Calculated properties

ScPtGa in Pnma; RPBE (remark: not checked against measurements); A_FS (sum of spin-up and spin-down): 21.9 Å⁻²; ⟨v_F⟩: 5.45 ×10⁵ m/s; Fermi-level DOS per atom: 0.488 states/(eV atom)
LuCu2 in Imma; r2SCAN with spin–orbit coupling (remark: not checked against measurements); A_FS (sum of spin-up and spin-down): 25.5 Å⁻²; ⟨v_F⟩: 5.97 ×10⁵ m/s; Fermi-level DOS per atom: 0.517 states/(eV atom)
Lu2Ni2In in Cmmm, with the a axis shorter than b; r²SCAN (remark: not checked against measurements); A_FS (sum of spin-up and spin-down): 23.0 Å⁻²; ⟨v_F⟩: 6.16 ×10⁵ m/s; Fermi-level DOS per atom: 0.477 states/(eV atom)